DFT (r2SCAN) gives substitutional nitrogen on the selenium site in cubic ZnSe (charge -1, atom: Se with 4 Zn at 2.44 to 2.55 Å, 3.9 Å from the defect) a ground-state q_Bader(Se) of -0.82 e and a shift in the QTAIM atomic charge of Se from its value in the defect-free crystal of -0.01 e.